We ran r²SCAN shifted to the HSE06 gap+SOC on Na3Bi2ScSe6 (C2/m) and found that its long-wavelength refractive index is 3.08, its clamped-ion dielectric permittivity ε(∞) is 9.51, its index of refraction at 589 nm is 4.51, its long-wavelength birefringence is 0.423, its 589 nm birefringence is 1.584 and its direct-transition absorption onset at α = 1 × 10⁴ cm⁻¹ is 1.93 eV. When MnScInTe3 (P2_1/m) is calculated with r²SCAN+rVV10 shifted to the HSE06 gap, the long-wavelength refractive index is 3.21, the clamped-ion dielectric permittivity ε(∞) is 10.3, the index of refraction at 589 nm is 4.30, the long-wavelength birefringence is 0.089, the 589 nm birefringence is 0.589 and the direct-transition absorption onset at α = 1 × 10⁴ cm⁻¹ is 1.54 eV.